Simulation summary

HSE06 on r²SCAN+rVV10 geometries gives a substrate-free ZrO2 film 6 cation layers thick, cut parallel to the (001) plane of the monoclinic P21/c crystal (without adsorbed species) (remark: this method missed its lab check; the k-mesh can miss a band edge) an ionisation energy from the bulk band edge (mean of both faces) of 8.33 eV.
one-shot HSE06 on r²SCAN+rVV10 orbitals and geometries predicts that a freestanding HfO2 membrane with (100) faces and 6 cation layers, derived from the antipolar orthorhombic Pbca polymorph (hkl in the 10.0 × 5.2 × 5.0 Å cell setting, 1 HF/26 Å² adsorbed on each face) (remark: this method missed its lab check; sensitive to the arrangement of H; the k-mesh can miss a band edge) has an ionisation energy from the bulk band edge (mean of both faces) of 9.16 eV.
one-shot HSE06 on r²SCAN+rVV10 orbitals and geometries gives a substrate-free Hf0.5Zr0.5O2 film with a thickness of 8 cation layers, cut parallel to the (001) plane of the polar Pca21 crystal (polar axis along c, alternating Hf and Zr planes, clean surfaces labeled by the as-cut polarization) (remark: not checked against measurements; the film left that phase as it relaxed, and what it became depends on the search; the k-mesh can miss a band edge) an ionization potential (IP) on the positive-polarization side of 8.11 eV, an ionisation energy at the polarisation's negative face of 8.27 eV, an E_vac − E_CBM at the positive polar face of 2.66 eV, an EA (negative polar face) of 2.82 eV and a calculated band-gap energy (counting any surface states) of 5.45 eV.